compound & space group & system & theory & remark & ⁹¹Zr anisotropic hyperfine coupling constant b (A∥ = a + 2b) [MHz] \\
\hline
monoclinic ZrO2 & P2_1/c & ruthenium atom occupying a zirconium lattice site (Ru_Zr), charge +2, spin 1, about C1 symmetry, nucleus: Zr with 7 O at 2.04 to 2.27 Å, 3.45 Å from the atom with the most spin & DD-PBE0 on HSE06 geometries & hardly checked against measurements for such a metal; the ground state is unsure; the isotropic part lacks core polarization & -1.08 \\